Simulation summary

1. hexagonal SnSc4C2S in P-6m2, Mössbauer signal from 119Sn nuclei: r2SCAN isomer shift against CaSnO3 or SnO2 (Sn) 2.24 mm/s, quadrupole splitting (Sn) 3.16 mm/s, field gradient Vzz (Sn) -38.2 ×10²¹ V/m², field gradient's asymmetry (Sn) 0.00
2. Sr2YPtO6 in Fm-3m: r2SCAN mean spins with what they induce (Pt) 0.93 μB
3. orthorhombic Cd2Cs in Imma: r2SCAN mean interband ε2 from 800 to 2500 nm 17
4. W2Cr in I4/mmm: r2SCAN interband ε2 (3 eV) 22, interband ε2 (5 eV) 21